Calculated properties

Y2CS (R-3m), neutral S interstitial, 28-atom cell; DFT-LDA; theoretical widest gap near the Fermi level: 0.243 eV; theoretical gap between filled and empty levels: 0.243 eV
AgIn4AlTe8 (P-42m, tetragonal), substitutional I impurity at the Te site (next to 1 Al and 2 In), x_I = 12.5%; HSE06 hybrid DFT; theoretical widest gap near the Fermi level: 0.597 eV; theoretical gap between filled and empty levels: 0.000 eV